Simulation summary

We ran PET-OMAD-S (machine-learned potential) on HfVN2 in P-6m2 and found that its bulk modulus K is 275 GPa.
When tetragonal WSO$_{6}$ in P42$_{1}$2, tetragonal is calculated with PBEsol, the volume is 13.6 Å³/atom.